Task: estimate the r2SCAN result for chalcopyrite AgAlSe2 [I-42d] (-0.5% uniaxial strain along [001]).
Answer: median optical transition energy 5.855 eV, ΔE vs. the undeformed cell 0.058 meV/atom and σ_uniaxial (tensile > 0) -0.146 GPa

Task: estimate the revTPSS result for Cs5AuO2Te [P4/mmm] (+0.75% uniaxial strain along [001]).
Answer: median optical transition energy 5.712 eV

Task: estimate the r2SCAN+rVV10 result for cubic PbHfO3 [Pm-3m].
Answer: median optical transition energy 6.520 eV

Q: What does r2SCAN give for Na2Se5 [C2/m] (+0.75% [001]/[010] shear strain)?
A: The median optical transition energy is 2.713 eV, the ΔE vs. the undeformed cell is 0.016 meV/atom and the shearing stress is 0.029 GPa.

Q: What does PBEsol give for Tl2SnSeTe [P21/m] (with the lattice vectors of K2SnSeTe)?
A: The median optical transition energy is 2.321 eV.

Q: What does r2SCAN-L give for CaB2O4 (calcium metaborate) [Cccm]?
A: The median optical transition energy is 13.37 eV.

Q: What does MN15-L give for Y6WO12 [R-3] (at 12 GPa)?
A: The median optical transition energy is 9.781 eV.

Task: estimate the r2SCAN result for Mg2GeO4 [C2/m].
Answer: median optical transition energy 11.34 eV